Simulation summary

compound & case & functional & remark & result \\
\hline
the gas-phase dissociative ionization e⁻ + AlMe3(C2H4) → AlMe2(C2H4) + CH3⁺ + 2 e⁻ & - & r²SCAN-D4//ωB97X-D3(BJ) & not checked against measurements & thermochemical threshold energy at 0 K 12.48 eV \\
O2 interstitial in amorphous In-Zn oxide with a cation ratio of In:Zn = 1:2 & at a site next to a void, relaxing in charge state 0 to triplet O2 with one O–In bond of 2.62 Å and the other O not bonded to any metal & hybrid DFT (HSE06) & a learned potential made the glass; not checked against measurements, and a related check on crystals missed; one site in one model & effective correlation energy U 0.29 eV \\